When [TaO(C6H4NO2)(OH)3]− in water (distorted octahedral, singlet, ligand bound by 1 carboxyl O and 1 ring N; ligand, in any protonation state: picolinate) is calculated with ωB97M-V/SMD//B3LYP-D4 with no outer waters, the intrinsic atomic orbital partial charge on tantalum is 1.86 e, the intrinsic atomic orbital charge on the picolinate ligand is -0.55 e, the mean IAO partial charge on the OH ligands is -0.49 e, the IAO-derived charge on the oxo (=O) ligand is -0.86 e and the IAO charge on the most positive H is 0.398 e.